H5 In1 K2 in P4/mmm was studied in N12, where its elastic Debye temperature equals 268.8 K.
Within HSE03, Cl4 K1 Na2 Tl1 in P2/m is found to have an elastic Debye temperature of 196.9 K.
Al2 Ga1 Sb3 in Imm2 was studied in PET-OMAD-S (machine-learned potential), where its elastic Debye temperature equals 264.7 K.
S2 Se2 Te3 Zn7 in R3m was studied in DFT-PBEsol, where its elastic Debye temperature equals 261.8 K.
Ra2YAsO6 in Fm-3m was studied in DFT (r2SCAN), where its elastic Debye temperature equals 446.7 K.
Within DFT-PBEsol, NaKTa2S4 in P-3m1 is found to have an elastic Debye temperature of 367.9 K.
Within PET-OMat-S (machine-learned potential), Ba1 Mo2 O6 Pb1 in Fm3̄m is found to have an elastic Debye temperature of 353.9 K.
Within GFN1-xTB (tight binding), Ag4 I5 Na1 in I4/mmm is found to have an elastic Debye temperature of 177.1 K.
Within PET-OMAD-S (machine-learned potential), ordered Ga₀.₅Al₀.₅P in P2/m is found to have an elastic Debye temperature of 422.3 K.
Within N12, CsRbPdH4 in Pmmm is found to have an elastic Debye temperature of 174.1 K.
Within LDA+U, CrCdGaF6 in P312 (remark: doubtful: it relaxed to a cell whose proportions differ from the given one's by over 8%) is found to have an elastic Debye temperature of 219.9 K.
Within DFT-PBEsol, Ge2 Lu1 O7 Sc1 in C2 is found to have an elastic Debye temperature of 418.5 K.
Within DFT-PBEsol, Ru2 Sb1 Ta1 in P4/mmm is found to have an elastic Debye temperature of 288.0 K.
LiLa2AgO2Se2 in P-4m2 was studied in DFT-PBEsol, where its elastic Debye temperature equals 302.6 K.
ordered ScIn₀.₅Ga₀.₅O₃ in P3̄m1 was studied in DFT-PBEsol, where its elastic Debye temperature equals 431.9 K.
CdInGaTe4 in I-4 was studied in DFT-PBEsol, where its elastic Debye temperature equals 173.3 K.